Calculations on intermetallic TiNb4Mo3 [Pmmm] with r2SCAN meta-GGA yield a R at λ = 450 nm of 57 %, a R at λ = 550 nm of 58 %, a R at λ = 633 nm of 60 % and a R at λ = 650 nm of 60 %. Calculations on nickel carbide (Ni3C) [Pnma] with r2SCAN meta-GGA yield a R at λ = 450 nm of 49 %, a R at λ = 550 nm of 54 %, a R at λ = 633 nm of 60 % and a R at λ = 650 nm of 61 %. With r2SCAN meta-GGA, we obtain for intermetallic La3RuAg2 [P2/m] a R at λ = 450 nm of 53 %, a R at λ = 550 nm of 57 %, a R at λ = 633 nm of 54 % and a R at λ = 650 nm of 54 %. With r2SCAN meta-GGA, we obtain for Sc2HfRh5Si2 [P4/mbm] a R at λ = 450 nm of 45 %, a R at λ = 550 nm of 43 %, a R at λ = 633 nm of 48 % and a R at λ = 650 nm of 49 %. With r2SCAN meta-GGA, we obtain for intermetallic LaZn2Al2 [I4/mmm] a R at λ = 450 nm of 60 %, a R at λ = 550 nm of 58 %, a R at λ = 633 nm of 58 % and a R at λ = 650 nm of 58 %. Calculations on zirconium manganese germanide (ZrMn6Ge6) [P6/mmm] with r2SCAN meta-GGA yield a R at λ = 450 nm of 49 %, a R at λ = 550 nm of 48 %, a R at λ = 633 nm of 54 % and a R at λ = 650 nm of 55 %. Calculations on strontium aluminum silicide (Sr2Al3Si) [R-3m] with r2SCAN meta-GGA yield a R at λ = 450 nm of 55 %, a R at λ = 550 nm of 60 %, a R at λ = 633 nm of 63 % and a R at λ = 650 nm of 64 %. With r²SCAN+rVV10, we obtain for TlMo3Te3 [P63/m] a R at λ = 450 nm of 48 %, a R at λ = 550 nm of 47 %, a R at λ = 633 nm of 45 % and a R at λ = 650 nm of 45 %. With r2SCAN meta-GGA, we obtain for Sr2PtP3 [Fmmm] a R at λ = 450 nm of 38 %, a R at λ = 550 nm of 42 %, a R at λ = 633 nm of 39 % and a R at λ = 650 nm of 38 %. With r2SCAN meta-GGA, we obtain for protactinium manganese iron phosphide (PaMnFeP2) [I-4m2] a R at λ = 450 nm of 56 %, a R at λ = 550 nm of 56 %, a R at λ = 633 nm of 54 % and a R at λ = 650 nm of 55 %. Calculations on barium gold germanide (Ba6Au5Ge) [Cmmm] with r2SCAN meta-GGA yield a R at λ = 450 nm of 29 %, a R at λ = 550 nm of 39 %, a R at λ = 633 nm of 54 % and a R at λ = 650 nm of 56 %. Calculations on intermetallic Ni4PtCu15 [P4/mmm] with r2SCAN meta-GGA yield a R at λ = 450 nm of 60 %, a R at λ = 550 nm of 63 %, a R at λ = 633 nm of 62 % and a R at λ = 650 nm of 63 %. Calculations on Ag2La2GeSi [P-6m2] with r2SCAN meta-GGA yield a R at λ = 450 nm of 42 %, a R at λ = 550 nm of 43 %, a R at λ = 633 nm of 49 % and a R at λ = 650 nm of 51 %. Calculations on intermetallic Pd5Zn [R32] with r2SCAN meta-GGA yield a R at λ = 450 nm of 58 %, a R at λ = 550 nm of 61 %, a R at λ = 633 nm of 63 % and a R at λ = 650 nm of 63 %. With r2SCAN meta-GGA, we obtain for intermetallic CaYCuZn [P4mm] a R at λ = 450 nm of 39 %, a R at λ = 550 nm of 41 %, a R at λ = 633 nm of 52 % and a R at λ = 650 nm of 56 %. Calculations on intermetallic CaAg8Zn4 [I4/mmm] with r2SCAN meta-GGA yield a R at λ = 450 nm of 78 %, a R at λ = 550 nm of 81 %, a R at λ = 633 nm of 81 % and a R at λ = 650 nm of 82 %. Calculations on intermetallic PrPdHg [P-62m] with r2SCAN meta-GGA yield a R at λ = 450 nm of 45 %, a R at λ = 550 nm of 51 %, a R at λ = 633 nm of 51 % and a R at λ = 650 nm of 52 %. With r2SCAN meta-GGA, we obtain for AuY6Se3S2 [C2/m] a R at λ = 450 nm of 28 %, a R at λ = 550 nm of 44 %, a R at λ = 633 nm of 54 % and a R at λ = 650 nm of 54 %. With r2SCAN meta-GGA, we obtain for BaSrAuSi3 [Fmmm] a R at λ = 450 nm of 41 %, a R at λ = 550 nm of 42 %, a R at λ = 633 nm of 39 % and a R at λ = 650 nm of 39 %. Calculations on yttrium gold sulfide (Y4AuS2) [Cmcm] with r2SCAN meta-GGA yield a R at λ = 450 nm of 34 %, a R at λ = 550 nm of 37 %, a R at λ = 633 nm of 44 % and a R at λ = 650 nm of 47 %. Calculations on intermetallic Sc6Rh2Au [Immm] with r2SCAN meta-GGA yield a R at λ = 450 nm of 48 %, a R at λ = 550 nm of 54 %, a R at λ = 633 nm of 56 % and a R at λ = 650 nm of 56 %. With r2SCAN meta-GGA, we obtain for intermetallic SrLaAl4 [F-43m] a R at λ = 450 nm of 56 %, a R at λ = 550 nm of 63 %, a R at λ = 633 nm of 60 % and a R at λ = 650 nm of 62 %. Calculations on intermetallic IrCuGa4 [I41/amd] with r2SCAN meta-GGA yield a R at λ = 450 nm of 49 %, a R at λ = 550 nm of 57 %, a R at λ = 633 nm of 74 % and a R at λ = 650 nm of 76 %. With r2SCAN meta-GGA, we obtain for intermetallic SrGa3Al [I4mm] a R at λ = 450 nm of 60 %, a R at λ = 550 nm of 57 %, a R at λ = 633 nm of 58 % and a R at λ = 650 nm of 58 %. With r2SCAN meta-GGA, we obtain for silver zinc gallium sulfide (Ag2ZnGaS4) [I-4] a R at λ = 450 nm of 15 %, a R at λ = 550 nm of 12 %, a R at λ = 633 nm of 9 % and a R at λ = 650 nm of 9 %. With r2SCAN meta-GGA, we obtain for Y2Ir3Ge [R-3m] a R at λ = 450 nm of 53 %, a R at λ = 550 nm of 59 %, a R at λ = 633 nm of 57 % and a R at λ = 650 nm of 57 %. Calculations on intermetallic Ta3W [P4/mmm] with r2SCAN meta-GGA yield a R at λ = 450 nm of 47 %, a R at λ = 550 nm of 45 %, a R at λ = 633 nm of 46 % and a R at λ = 650 nm of 48 %. Calculations on Cu5ZnGe [C2/c] with r2SCAN meta-GGA yield a R at λ = 450 nm of 53 %, a R at λ = 550 nm of 63 %, a R at λ = 633 nm of 69 % and a R at λ = 650 nm of 70 %. Calculations on intermetallic Mg4InSn4 [I4/m] with r2SCAN meta-GGA yield a R at λ = 450 nm of 81 %, a R at λ = 550 nm of 81 %, a R at λ = 633 nm of 83 % and a R at λ = 650 nm of 84 %. With r2SCAN meta-GGA, we obtain for intermetallic Ba3Pd2Sn3 [Cmcm] a R at λ = 450 nm of 45 %, a R at λ = 550 nm of 44 %, a R at λ = 633 nm of 46 % and a R at λ = 650 nm of 46 %. With r2SCAN meta-GGA, we obtain for intermetallic Y4Pt3Zn [Pmm2] a R at λ = 450 nm of 46 %, a R at λ = 550 nm of 42 %, a R at λ = 633 nm of 52 % and a R at λ = 650 nm of 56 %. With r2SCAN meta-GGA, we obtain for intermetallic SrMg2Au3 [Cmcm] a R at λ = 450 nm of 60 %, a R at λ = 550 nm of 66 %, a R at λ = 633 nm of 67 % and a R at λ = 650 nm of 68 %.